Computed values

formula & system & method & remark & segregation energy from a substitutional site in bulk Cu (negative if bound) [eV] \\
\hline
Ar-doped Σ17(410)[001] symmetric tilt grain boundary in fcc Cu & Cu substitutional site, 0.8 Å off the boundary plane, 1 solute/0.79 nm² & r2SCAN meta-GGA & this method missed its lab check & -1.44 \\